Calculated properties

missing oxygen atom with 2 added hydrogen atoms near the interface of o-Hf0.5Zr0.5O2(100) on a-SiO2, located 0.3 Å inside the orthorhombic Hf0.5Zr0.5O2 layer from interface 1 | DFT-r2SCAN (remark: one site in one model; its depth differs with its charge; not checked against measurements) | binding energy (positive if bound) relative to 2 separate atoms of interstitial H 2.8 Å into the amorphous SiO2 (Fermi level at mid-gap of orthorhombic Hf0.5Zr0.5O2) 0.47 eV